compound & space group & method & incompressibility [GPa] \\
\hline
Ta3W3Al2 & R32 & r²SCAN & 220 \\